{"formula": "SnGe", "sg": "Pmma, no. 51", "xc": "PET-MAD-S 1.6 (machine-learned potential)", "bulk elastic modulus [GPa]": 49}
{"formula": "Co₄LiGaGe₂", "sg": "P4/mmm, no. 123", "xc": "r2SCAN", "N(E) within ~0.2 eV of E_F [states/eV per atom]": 0.569}